Simulation summary

formula, case, theory, remark, doublet–quartet electronic energy gap (ED − EQ) [eV]
gaseous Co(acac)(C4H6)⁺, "quartet, cation of: (acetylacetonato)(butadiene)cobalt", r²SCAN-D4//ωB97X-D3(BJ), a ground state's spin is unsure, -0.31